When Nb on Hf's site next to Sr on Hf's site in monoclinic HfO2 [P21/c] (charge -2, spin 1/2, about C1 symmetry, nucleus: Hf with 7 O at 2.04 to 2.25 Å, 3.55 Å from the atom with the most spin) is calculated with r2SCAN on HSE06 geometries (remark: hardly checked against measurements for such a metal; the isotropic part lacks core polarization), the isotropic hyperfine coupling constant of ¹⁷⁷Hf is 5.83 MHz and the ¹⁷⁷Hf dipolar HFC A_dip (A∥ = A_iso + 2A_dip) is 0.24 MHz.